Computed values

amorphous InGaZnO4 of low density (5.53 g/cm³), O atom (neighbours Ga at 1.81 Å (which has 4 O), In at 2.09 Å (5 O), In at 2.15 Å (5 O), Zn at 2.37 Å (5 O)), defect-free, quenched sample 8
functional: r2SCAN meta-GGA
remark: not checked against measurements; a learned potential made the glass
initial-state O 1s binding-energy shift (relative to its element's mean in the defect-free film): 0.04 eV